[r2SCAN] KSrAs (potassium strontium arsenide) (space group P4/nmm, #129): modulus of elasticity in shear = 6 GPa, Young modulus = 15 GPa
[r2SCAN] intermetallic SrAg5Bi3 (space group P6mm, #183): density ρ = 9.12 g cm⁻³, decomposition energy ΔEd (compound minus competing phases) = 170 meV per atom, cohesive energy = 2.62 eV per atom, density of states at the Fermi level = 0.34 per eV per atom
[r2SCAN] CuGaO (copper gallium oxide) (space group C2/m, #12): ΔHf = -1.13 eV per atom
[r²SCAN+rVV10] Ga2RuO6 (gallium ruthenium oxide) (space group P4_2/mnm, #136) (remark: the magnetic order is undecided): largest local moment = 1.06 μ_B, saturation magnetization = 0.25 T, absolute spin polarisation at the Fermi level = 79 %, energetic preference for ferromagnetism over the lowest-lying alternative ordering = 1.4 meV per magnetic atom
[r²SCAN+rVV10] ordered MoTe1.5Se0.5 (space group P3m1, #156): cell volume per atom = 24.3 Å³ per atom
[r2SCAN] MgSi(BO3)2 (space group R-3, #148): B0 = 179 GPa
[r²SCAN+rVV10] SnSi2O5 (space group P2_1/c, #14): magnetization M = 0.00 Bohr magnetons per atom
[r2SCAN] ordered Hf0.25Ti0.75(01-18) surface (space group R-3m, #166): WF = 4.03 eV
[r²SCAN+rVV10] B13As3 (space group P1, #1): modulus of elasticity in shear = 157 GPa, Young modulus = 361 GPa
[r²SCAN+DMFT at 600 K with a fixed double counting] beta-Mn-type Mo3Al2C: proportion of states on the magnetic ions at the poorer edge of the DMFT band gap, defined as 0 if the gap is absent or set by a broad band = 0.00 %
[r2SCAN] CuZnGaS3 (copper zinc gallium sulfide) (space group C222, #21): O2 uptake by weight in the first reaction step = 4.1 %
[r²SCAN+rVV10] Sc3Se5 (space group Cmcm): largest local moment = 0.29 μ_B, saturation magnetization = 0.00 T, energetic preference for ferromagnetism over the lowest-lying alternative ordering = -2 meV per magnetic atom
[r²SCAN+rVV10] MgNi2Bi (space group P4/mmm): magnetization M = 0.00 Bohr magnetons per atom
[r2SCAN] CuMnFeO3 (space group P21/m): theoretical band gap = 0.27 eV
[r²SCAN+U] SrLaFeMoO6 (space group P2_1, #4): density ρ = 6.18 g cm⁻³, decomposition energy ΔEd (compound minus competing phases) = 32 meV per atom
[r2SCAN] GdSc3O6 (gadolinium scandium oxide) (space group P2_12_12_1, #19) (remark: the magnetic order is undecided): largest local moment = 6.87 μ_B, saturation magnetization = 0.66 T, energetic preference for ferromagnetism over the lowest-lying alternative ordering = 0.0 meV per magnetic atom
[r²SCAN+rVV10] BiSbSe3(001) surface (space group P2_1/m, #11): surface energy σ = 0.12 J/m^2
[r²SCAN+U] Ti5O8 (space group Cmcm): theoretical band gap = 0.74 eV
[r2SCAN] La2MoO5 (lanthanum molybdenum oxide) (space group Pnma, #62): largest local moment = 0.87 μ_B, saturation magnetization = 0.00 T, energetic preference for ferromagnetism over the lowest-lying alternative ordering = -13 meV per magnetic atom
[r²SCAN+U+rVV10] Fe6O8(OH)2·H2O (space group C2, #5): largest local moment = 3.93 μ_B, saturation magnetization = 0.00 T, energetic preference for ferromagnetism over the lowest-lying alternative ordering = -223 meV per magnetic atom
[r2SCAN] Li3SrGaSe4 (space group Pnma): theoretical Eg (direct) = 2.69 eV
[r2SCAN] intermetallic DyMn2Co3 (space group P6/mmm, #191) (remark: 4f moments left out): largest local moment = 3.35 μ_B, saturation magnetization = 1.46 T, absolute spin polarisation at the Fermi level = 50 %, energetic preference for ferromagnetism over the lowest-lying alternative ordering = 92 meV per magnetic atom
[r2SCAN] VCo2Pt (space group I-4m2): ΔHf = -0.28 eV per atom
[PBEsol] intermetallic Sc2TiMnRh2 (space group P-3m1, #164) (remark: the magnetic order is undecided): largest local moment = 0.40 μ_B, saturation magnetization = 0.03 T, absolute spin polarisation at the Fermi level = 52 %, energetic preference for ferromagnetism over the lowest-lying alternative ordering = 2 meV per magnetic atom